Simulation summary

| compound | space group | functional | result | experiment |
|---|---|---|---|---|
| CeLiBi | F-43m, No. 216 | PET-OMat-S (machine-learned potential) | shear modulus (Hill average) 21.85 GPa; Young's modulus (Hill average) 56.72 GPa; elastic constant C11 84.98 GPa; elastic constant C12 27.77 GPa; elastic constant C44 18.23 GPa; Poisson's ratio (Hill average) 0.298 | - |
| Al | - | SevenNet-l3i5 (machine-learned potential) | shear modulus (Hill average) 17.53 GPa; Young's modulus (Hill average) 48.83 GPa; elastic constant C11 103.6 GPa; elastic constant C12 62.04 GPa; elastic constant C44 15.64 GPa | shear modulus = 26 GPa (fcc), Young's modulus = 68.9 GPa (fcc), C11 = 107.3 GPa (fcc, single crystal, 298 K), C12 = 62 GPa (fcc), C44 = 28.2 GPa (fcc, single crystal) |
| Cs4SnS4 | P-43m, No. 215 | DFT (PBEsol) | shear modulus (Hill average) 7.12 GPa; Young's modulus (Hill average) 18.44 GPa; elastic constant C11 26.94 GPa; elastic constant C12 9.00 GPa; elastic constant C44 6.10 GPa | - |
| SbTe2I | Pmma | PET-MAD-S 1.6 (machine-learned potential) | shear modulus (Hill average) 8.22 GPa; Young's modulus (Hill average) 21.95 GPa; Poisson's ratio (Hill average) 0.335; longitudinal speed of sound in a polycrystal 2.444 km/s; transverse speed of sound in a polycrystal 1.217 km/s; elastic Debye temperature 121.2 K | - |